Simulation summary

A Zn atom (bonded to 5 O; to 4 O without the defect; 2.65 Å from the defect) at interstitial H (charge -1; as a hydroxyl; nearest metals Ga at 2.6 Å, Zn at 2.6 Å, Zn at 2.7 Å, In at 3.0 Å and Ga at 3.2 Å) in amorphous InGaZnO4 was studied in r2SCAN (remark: not checked against measurements; a learned potential made the glass; it may ionize in a larger cell; metals trap two of the electrons, and in HSE06 such forms are almost never as stable as charge +1; includes a lasting rearrangement of the glass; without the cell's charged background, about 0.2 eV higher per unit of positive charge; with the core hole its sign may differ), where its initial-state contribution to the Zn 1s binding energy shift from the average over Zn atoms in the defect-free film equals -0.01 eV and its Zn 1s BE shift (initial state only, same atom, defective minus pristine) equals 0.01 eV.